Calculated properties

* amorphous Mo61Cu23Al16: DFT-r2SCAN (remark: a learned potential made the glass; some cells are partly ordered; this method failed its lab check) thermal conductivity at room temperature 5.74 W m-1 K-1, electronic part of the thermal conductivity (κel) at room temperature 5.04 W m-1 K-1, vibrational contribution to the thermal conductivity at room temperature 0.71 W m-1 K-1
* SiN₀.₃₁₆ glass (2.488 g/cc): r²SCAN+rVV10 (remark: a learned potential made the glass) pressure in the simulation cell -1.4 GPa
* Zr–Ba–O glass (23.7 at.% Zr, 14.5 at.% Ba and 61.8 at.% O): r²SCAN+rVV10 (remark: a learned potential made the glass; this method failed its lab check; its conductivities tend to be low) kAF (T = 600 K) 0.711 W m-1 K-1
* Al₂HfO₅ glass, In substituting for Al (In(Al)): DFT-HSE06 (remark: this method missed its lab check; a learned potential made the glass; only 2 of 6 sites gave a value) standard deviation of the vertical +1 → 0 trap level above the valence band edge, taken over sites 0.56 eV, standard deviation of the vertical 0 → +1 trap level above the valence band edge, taken over sites 0.36 eV
* Ti–Nb–O glass (30.3 at.% Ti, 2.6 at.% Nb and 67.1 at.% O): r²SCAN+rVV10 (remark: a learned potential made the glass) glass-limit thermal conductivity at room temperature from Cahill's formula 1.2 W m-1 K-1, high-temperature minimum thermal conductivity (Cahill model) 1.4 W m-1 K-1, longitudinal sound speed cL 6.22 km s⁻¹, S-wave velocity 3.26 km s⁻¹
* amorphous Fe63Zr20P17: DFT-r2SCAN (remark: a learned potential made the glass) harmonic specific heat at 500 K 0.409 J g⁻¹ K⁻¹, harmonic specific heat at 600 K 0.413 J g⁻¹ K⁻¹
* GeSbTe glass (atomic ratio Ge:Sb:Te = 23:23:54): r²SCAN+rVV10 (remark: a learned potential made the glass; its conductivities tend to be high) glass-limit thermal conductivity at room temperature from Cahill's formula 0.26 W m-1 K-1, high-temperature minimum thermal conductivity (Cahill model) 0.27 W m-1 K-1, longitudinal sound speed cL 2.36 km s⁻¹, S-wave velocity 1.28 km s⁻¹
* Hf–Si–Zr–O glass (20.7 at.% Hf, 9 at.% Si, 3.7 at.% Zr and 66.7 at.% O): r²SCAN+rVV10 (remark: a learned potential made the glass; this method failed its lab check; its conductivities tend to be low) kAF (T = 600 K) 0.838 W m-1 K-1